Computed values

Q: What does LAK on r²SCAN geometries give for a Ga atom (bonded to 4 O at 1.81 to 1.97 Å) (the higher in coupling of 2 such) in InGaZnO4 quenched into the amorphous state at 3 K ps⁻¹ (defect-free, melt-quenched sample 2) (remark: such values missed their lab check; a learned potential made the glass)?
A: The nuclear quadrupole coupling constant C_Q of ⁷¹Ga is 26.2 MHz.

Q: What does ωB97M-V//ωB97X-D3(BJ) give for the insertion reaction SiCl4 + SiCl2 → Si2Cl6 in the gas phase (remark: this method missed its lab check on activation energies)?
A: The enthalpic barrier at 298 K from infinitely separated reactants along the singlet reaction path is 57.1 kJ mol⁻¹.

Task: estimate the harmonic transition-state theory on optB88-vdW//rev-vdW-DF2 result for the MoSi2(110) surface step MoOBr4(a) → MoOBr3(a) + Br(a) (tetragonal phase, Mo/Si-terminated) (remark: the same calculation in rev-vdW-DF2 missed its lab check on barriers; the barrier may be too low, as DFT didn't follow the whole path).
Answer: log₁₀ of the forward rate constant kf (s⁻¹) at 200 °C 8.8, log₁₀ of the forward rate constant kf (s⁻¹) at 300 °C 9.5, log₁₀ of the forward rate constant kf (s⁻¹) at 400 °C 9.9, log10(k_rev/s⁻¹) at 300 °C, per site at unit coverages 3.2 and log10 of the reactive sticking coefficient at 300 °C 0.0

Task: estimate the HSE06 ΔSCF on r²SCAN+rVV10 geometries result for a surface Hf atom (bonded to 5 O, and to F of the adsorbate; 1.4 Å below the adsorbate-free surface's top heavy atom) beside reacted XeF2 (split into Xe (on Hf) and 2 × F (on Hf)) on clean monoclinic HfO2(-111) slab (θ = 0.76 nm⁻²) (remark: its lab check passed, but had no case like this; its calibration, in a metal, may not carry over; other products may be lower; less sure for a transition metal in a compound).
Answer: Hf 4f7/2 XPS peak position on a binding-energy scale zeroed at the adsorbate-free surface's vacuum level and calibrated with one measured line 21.65 eV

Task: estimate the RPA+rSE@PBEsol//r²SCAN+rVV10 result for InMe3 adsorbed on α-cristobalite SiO2(101) with 4.9 single silanols per nm² (molecular adsorption, coverage 0.61 nm⁻²) (remark: not checked against measurements).
Answer: Ead (negative values indicate attraction to the surface) -0.78 eV

Task: estimate the transition-state theory on optB88-vdW//r²SCAN+rVV10 (no better than guessing on published processes) result for the initial uptake of HfCl4 after the inhibitor (dimethylamino)trimethylsilane (100 Pa; a layer with a one-molecule gap in each cell wherever it stays) on pristine Cu(111) against hydroxylated m-ZrO2(-111) carrying 4.5 μ-OH per nm² (precursor partial pressure 10 Pa) (remark: r2SCAN+rVV10 missed its lab check on sticking probabilities; first steps on ideal surfaces, not a film's selectivity; the limits are for a further step that takes 1 s or no time; this approach missed its lab check on selectivity).
Answer: lower bound on the orders of magnitude by which uptake is faster on Cu(111) than on ZrO2 at 150 °C -8.1 and upper bound of log_10(r_Cu(111)/r_ZrO2), r = uptake rate, at 150 °C 0.0

Q: What does r²SCAN-D4//ωB97X-D3(BJ) give for the process e⁻ + SnF4(OH2) → SnF4⁻ + H2O (DEA, gas phase) (remark: not checked against measurements)?
A: The Eth (thermochemical, 0 K) is -1.79 eV.

Q: What does transition-state theory on rev-vdW-DF2//r²SCAN+rVV10 give for the reaction Mo(CO)6 → Mo(CO)5* + CO at a full inhibitor layer of ethanethiol (bound by EtSH + OH* → C2H5S* + H2O; 4.5 per nm²), less one molecule per cell, on a-Al2O3 (7.2 OH/nm²) (cell footprint 1.11 nm², gas pressure set to 10 Pa) (remark: not checked against measurements; one patch of a glass that a learned potential made; the slab has a lower form; with estimated vibrations)?
A: The base-10 logarithm of the per-site net rate in s⁻¹ at 150 °C, assuming no competing reactions is -9.6, the base-10 logarithm of the per-site net rate in s⁻¹ at 250 °C, assuming no competing reactions is -7.9 and the base-10 logarithm of the per-site net rate in s⁻¹ at 350 °C, assuming no competing reactions is -6.8.